Calculated properties

At the r2SCAN level, a (010) slab of titanium zinc germanide Ti2ZnGe3 [Amm2] (3.7 Å thin film) shows a calculated band gap of 0.00 eV.
At the HSE06 level, a (110)-oriented film of Mg-Ag-Zn compound Mg4Ag5Zn (roughly 9 Å in thickness, outermost Mg sites occupied by In) shows a calculated band gap of 0.00 eV.